Computed values

Within r2SCAN+rVV10 with PBEsol's Born charges and ε∞, (Sc + Cl)-doped rutile TiO2 (16-f.u. cell, 1 Ti replaced with Sc, 1 O replaced with Cl) (lowest arrangement found, stress-free, space group Cm, the ideal rutile cell's axes a ≤ b, single domain at 0 K and fixed strain) (remark: this method missed its lab check; the rutile cell can't hold a distortion that may lower it; the cell is polar, so this may be a frozen ferroelectric's response; undoped rutile TiO2 comes out much too soft) is found to have a smallest principal component of the static permittivity tensor of 33.1, an intermediate principal component of the diagonalized static dielectric tensor of 145 and a maximum static dielectric eigenvalue ε_max of 180.
perovskite SrHfO3 with 1 Bi_Sr and 1 Na_Sr substitutions in 8 formula units (lowest arrangement found, stress-free, space group P1, pseudocubic axes a ≤ b ≤ c, single domain at 0 K and fixed strain) was studied in r2SCAN+rVV10 with PBEsol's Born charges and ε∞ (remark: this method missed its lab check; functionals give different space groups; the cell is polar, so this may be a frozen ferroelectric's response; its force constants are noisier than usual), where its smallest principal component of the static permittivity tensor equals 31.0, its intermediate principal component of the diagonalized static dielectric tensor equals 32.7 and its maximum static dielectric eigenvalue ε_max equals 53.7.